First-principles data

| compound | space group | case | method | remark | result |
|---|---|---|---|---|---|
| dissociative electron attachment to gas-phase NiPr yielding (CH$_{3}$)$_{2}$CN⁻ + H | - | parent molecule: isopropylnitrene | CCSD(T)//ωB97X-D3(BJ) | not checked against measurements | E$_{th}$ (thermochemical, 0 K) 0.61 eV |
| gaseous GaH2Cl | - | name: chlorodihydridogallium | binary-encounter-Bethe (BEB) theory on Hartree-Fock orbitals with an ωB97M-V threshold | not checked against measurements | k$_{iz}$ (Maxwellian, T$_{e}$ = 2 eV) 1.3e-16 m³/s; k$_{iz}$ (Maxwellian, T$_{e}$ = 3 eV) 1.3e-15 m³/s; k$_{iz}$ (Maxwellian, T$_{e}$ = 5 eV) 9.4e-15 m³/s; k$_{iz}$ (Maxwellian, T$_{e}$ = 10 eV) 5e-14 m³/s |
| clean Ru(0001) vs. a-Si$_{3}$N$_{4}$, σ(NH$_{2}$) = 4.3 nm⁻², σ(NH) = 4.3 nm⁻² | - | initial uptake of tricarbonyl(2,3-dimethylbutadiene)ruthenium after the inhibitor butanal (100 Pa; a full layer wherever it stays), precursor at 10 Pa | transition-state theory on optB88-vdW//r²SCAN+rVV10 (no better than guessing on published processes) | r2SCAN+rVV10 missed its lab check on sticking probabilities; first steps on ideal surfaces, not a film's selectivity; one patch of a glass that a learned potential made; the limits are for a further step that takes 1 s or no time; the slab has a lower form; this approach missed its lab check on selectivity; uptake on Ru(0001) may be too high | lower bound on the uptake rate on Ru(0001) relative to that on Si$_{3}$N$_{4}$ at 350 °C, as log10 -1.8; maximum log10 ratio of uptake rates, Ru(0001) over Si$_{3}$N$_{4}$, at 350 °C (upper bound) -0.5 |
| CH3F adsorbed on Rh(111) | - | - | detailed balance with unit sticking on optB88-vdW//rev-vdW-DF2 | the same calculation in rev-vdW-DF2 missed its lab check on binding energies | desorption rate constant at 200 °C, log10(k/s⁻¹) 11.6; desorption rate constant at 300 °C, log10(k/s⁻¹) 11.9; desorption rate constant at 400 °C, log10(k/s⁻¹) 12.2 |
| GaAs | F-43m | P on As's site at the antiphase boundary on (110), after sliding sideways from the ideal structure, charge 0, relative to its site in the bulk | HSE06 on r²SCAN geometries (VASP) | not checked against measurements; the reference site may not be converged | site energy at 1.1 Å from the fault center with 1 As and 3 Ga neighbors 0.025 eV; relative energy of the site adjacent to 4 gallium atoms at a distance of 3.0 Å from the middle of the fault -0.023 eV |
| monolayer H-WTe2 on a polar monolayer of α-In2Se3 | - | 2×2 on √3×√3 cells, rotated by 30°, the polar layer strained to fit, the polar layer's dipole away from H-WTe2, which lies on its sixfold side | r²SCAN+rVV10 | not checked against measurements; rough, as the gap is nearly or fully closed; a negative gap means that bands overlap | calculated VBM–CBM gap -0.2 eV |
| amorphous SiO$_{2}$ with 4.1×10¹⁴ OH/cm² | - | MoO2Br2 adsorbed on a full inhibitor layer of acetic acid (bound by AcOH + OH* → C2H3O2* + H2O; 3.4 per nm²), 1.45 nm² cell, gas at 10 Pa | transition-state theory on optB88-vdW//r²SCAN+rVV10 | not checked against measurements; one patch of a glass that a learned potential made; the slab has a lower form; with estimated vibrations | log10(equilibrium coverage) of the molecularly adsorbed species at 400 °C, as a fraction of sites and with reactions neglected -7.2 |
| Hf1 O4 Si1 | I4$_{1}$/amd | silicon on the hafnium site, in its lowest form at each charge | DD-r²SCAN | not checked against measurements | lowest principal value of the defect elastic dipole, q = -2, Fermi energy at the valence-band maximum (expansion positive) 12.1 eV; intermediate principal value of the elastic dipole tensor (positive = expansive) for charge state -2, Fermi level at the VBM 17.5 eV; P$_{1}$ in the -2 charge state for E$_{F}$ = E$_{v}$ (elastic dipole principal values ordered P$_{1}$ ≥ P$_{2}$ ≥ P$_{3}$, positive for dilatation of the crystal) 20.2 eV |
| amorphous In-Zn oxide (In:Zn = 1:5) | - | Zn atom (with a share of the trapped electrons; neighbours O at 2.01, 2.02 and 2.11 Å; nearest metal Zn at 2.54 Å; 2.5 Å from the defect) at an O vacancy holding one H (charge -1; as H on metal; the missing O was bonded to 1 In and 3 Zn; nearest metals Zn at 1.8 Å, Zn at 2.2 Å, In at 2.3 Å, Zn at 2.5 Å and Zn at 3.1 Å) | r2SCAN meta-GGA | such values missed their lab check; a learned potential made the glass; it may ionize in a larger cell; metals trap two of the electrons, and in HSE06 such forms are almost never as stable as charge +1 | ⁶⁷Zn C_Q 14.5 MHz; asymmetry parameter η of the electric field gradient tensor 0.60 |
| reaction [TaOF$_{3}$(OH)(H$_{2}$O)]⁻ + HF ⇌ [TaF$_{4}$(OH)$_{2}$]⁻ + H$_{2}$O in aqueous solution | - | - | ωB97M-V/SMD//B3LYP-D4 with 12 explicit outer waters plus a DLPNO-CCSD(T) correction found without them | not checked against measurements, and ωB97M-V/SMD's mean absolute error on binding constants is 1.8 log units | log K at 25 °C 0.0 |
| gas-phase NH$_{3}$ activation by RhCl(CO) through oxidative addition to yield RhH(NH$_{2}$)Cl(CO) | - | - | PBE0-D3(BJ)//ωB97X-D3(BJ) | the same calculation in ωB97M-V missed its lab check on activation energies | Δ‡H at 298 K (triplet PES, referenced to separated reactants) 109.6 kJ/mol |
| La on Ta's site in amorphous Ta2N | - | mean over sites | r2SCAN meta-GGA | not checked against measurements; a learned potential made the glass; only 1 site gave a value; sites were chosen for an easy hop of the host's atom | E$_{b}$(solute–V_Ta), neighbouring pair, positive for attraction 2.72 eV |
| gas-phase reaction Li(Me-amd) → Li + Me-amd | - | Me-amd: N,N'-dimethylacetamidinato | PBE0-D3(BJ) | - | d(Li-N) to the leaving ligand in the reactant 1.870 Å; total WMBO to the leaving ligand 0.33; total Bader charge of the departing ligand in the reactant complex -0.91 e; electronic bond dissociation energy without fragment relaxation 376 kJ/mol |
| interstitially incorporated O$_{2}$ molecule in amorphous gallium-zinc oxide (Ga:Zn molar ratio of 1:5) | - | at a site beside a void where it rests at charge 0 as a triplet O2 molecule, with O bonded to no metal, and O bonded to Zn at 2.38 Å, Fermi level at the conduction band minimum, against O2 gas | HISS | a learned potential made the glass; not checked against measurements, and a related check on crystals missed; without dispersion; one site in one model | energy of formation for charge state 0 0.54 eV; energy of formation for charge state -1 -1.14 eV |
| Si2 W1 | I4/mmm | exchange of a host Si atom with a neighboring Si vacancy, 2.63 Å jump with fractional vector -0.5, -0.5, -0.17 | RPBE | not checked against measurements | forward hop barrier 0.62 eV |
| amorphous In-Ga oxide (In:Ga = 1:2) | - | H atom (of a hydroxyl; nearest O at 0.977 and 1.79 Å; its O has In at 2.09 Å (which has 5 O), In at 2.15 Å (6 O)) at an O vacancy holding two H (charge +2; as one H on metal and a hydroxyl; the missing O was bonded to 1 In and 2 Ga; nearest metals Ga at 1.8 Å, In at 2.1 Å, Ga at 2.2 Å, In at 3.3 Å and Ga at 3.6 Å) | HSE06 on r²SCAN geometries | such values missed their lab check, which had only other elements; a learned potential made the glass; the structure isn't a minimum in HSE06 | ²H quadrupole coupling C_Q (eQV_zz/h) 0.252 MHz; asymmetry parameter η of the electric field gradient tensor 0.09 |
| Ir1 Si1 | Pnma | oxygen interstitial defect, another low site, O next to 2 Si and 1 Ir, 1.39 Å from the nearest ideal Si site | r²SCAN+rVV10 on rescaled r²SCAN geometries | not checked against measurements | E − E$_{ref}$ (no ZPE, ref. = most stable site in r2SCAN, with O adjacent to 1 Si + 3 Ir) 0.00 eV |
| the reaction cyclo[C(CH3)CH2CH2CHCH]* → MeCpH* + H* on Si-terminated PtSi(011) (axes b < a < c) | - | MeCpH: 1-methylcyclopentadiene | rev-vdW-DF2 | - | carbon-hydrogen distance in the activated complex (bond being broken) 1.68 Å; magnitude of the TS imaginary frequency with the slab atoms held fixed 599 cm-1; net Bader charge of the adsorbate at the transition state -0.83 e; ZPE(TS) − ZPE(reactant state) -0.17 eV |
| non-crystalline InGaZnO$_{4}$ | - | O atom (bonded to 1 In, 1 Ga and 2 Zn; 3.21 Å from the defect) at an O vacancy (charge 0; the missing O was bonded to 2 Ga and 2 Zn; nearest metals Ga at 1.4 Å, Zn at 1.6 Å, Zn at 2.3 Å, Ga at 2.4 Å and Zn at 3.5 Å) | r2SCAN meta-GGA | such values missed their lab check; a learned potential made the glass | electric quadrupole coupling constant C_Q of the O-17 nucleus -2.68 MHz; asymmetry parameter η of the electric field gradient tensor 0.48 |
| beta-Si$_{3}$N$_{4}$ | - | antimony incorporated on the nitrogen sublattice, charge +1, spin 1/2, on the N site with 3 Si at a mean 1.74 Å, about Cs symmetry, nucleus: Si with 4 N at 1.68 to 1.96 Å, 2.61 Å from the atom with the most spin | r²SCAN on HSE06 geometries | this charge is never the stable one; the isotropic part lacks core polarization | isotropic hyperfine constant a(²⁹Si) -11.8 MHz; anisotropic ²⁹Si hyperfine constant b (A∥ = a + 2b) -12.3 MHz |
| atomic N adsorbed on hydroxylated monoclinic HfO$_{2}$(001), with 7.6 bridging OH per nm² | - | coverage 0.95 per nm² | r²SCAN+rVV10 | a bond of the surface opens | E$_{def}$(surface) 3.21 eV; interaction energy (E$_{int}$) of the distorted fragments, adsorbate and surface -4.80 eV; non-local van der Waals contribution to the adsorption energy -0.13 eV; adsorption-induced change in zero-point energy 0.11 eV; top harmonic vibrational wavenumber of the adsorbate 1198 cm-1 |
| 4H-SiC | - | oxygen interstitial defect, 4H polytype, charge 0, on the C site with 4 Si at 1.88 to 1.90 Å | r2SCAN meta-GGA | such values missed their lab check | initial-state chemical shift of the carbon 1s binding energy for one atom 1.4 Å from the centre of the defect, referenced to the perfect lattice 0.73 eV; initial-state chemical shift of the carbon 1s binding energy for one atom 2.3 Å from the centre of the defect, referenced to the perfect lattice -0.36 eV; initial-state C 1s BE shift vs. the perfect crystal (avg. of 2 atoms, 2.7 Å from defect center) 0.03 eV; initial-state C 1s BE shift vs. the perfect crystal (avg. of 2 atoms, 2.8 Å from defect center) 0.03 eV; initial-state C 1s BE shift vs. the perfect crystal (avg. of 2 atoms, 3.2 Å from defect center) 0.14 eV; initial-state chemical shift of the carbon 1s binding energy for one atom 3.7 Å from the centre of the defect, referenced to the perfect lattice -0.31 eV |
| SOCl$_{2}$ on mono-Cl-terminated Si(100)-(2×1), both dimer atoms carrying one Cl each | - | coverage 0.85 per nm², reacted: split into SCl2 (unbound) and O (on Si), 1 S-O bond opened | ωB97M-V//r²SCAN+rVV10 | not checked against measurements; other products may be lower | energy of reactive adsorption from the gas phase, negative for exothermic adsorption -3.07 eV |
| gas-phase dissociative electron attachment e⁻ + GeH2(NCMe) → GeH2⁻ + MeCN | - | NCMe: acetonitrile | r²SCAN-D4//ωB97X-D3(BJ) | not checked against measurements | E$_{th}$ (thermochemical, 0 K) -0.47 eV |